Simulation summary

| Compound | Space group | System | Method | Remark | Result |
|---|---|---|---|---|---|
| cubic aluminum arsenide | F-43m | (111) biaxial tension, equal in-plane strains, zero out-of-plane normal stress | DFT (r2SCAN) | not checked against measurements | ideal biaxial tensile strength σid (first peak in true stress) 14.6 GPa; biaxial engineering strain at peak stress 20 %; ratio of theoretical strength to biaxial modulus (σth/M) 0.084 |
| cubic scandium trialuminide | Pm-3m | Cu3Au-type structure, (110) biaxial tension, in-plane strains equal, out-of-plane direction relaxed | DFT-PBEsol | not checked against measurements; in r2SCAN an instability sets in before the peak | ideal biaxial tensile strength σid (first peak in true stress) 15.7 GPa; biaxial engineering strain at peak stress 20 % |